Computed values

At the DFT-r2SCAN level, CaAu2 in Imma (remark: metallic, and in good metals electrons carry most of the heat) shows a κel at 300 K from the Wiedemann–Franz relation of 56 W/(m K), a bulk-to-shear modulus ratio of 4.76, a compressional wave velocity of 3.01 km/s, a transverse sound velocity of 1.22 km/s, an average acoustic velocity of 1.38 km/s, a Debye temperature of 146 K and a minimal lattice thermal conductivity (k_min) of 0.38 W/(m K).
According to DFT-r2SCAN, ordered Mg0.75Zn0.25Zr3 in P4/mmm has a product of resistivity and electron mean free path along the least favourable axis of 25.4 ×10⁻¹⁶ Ω m².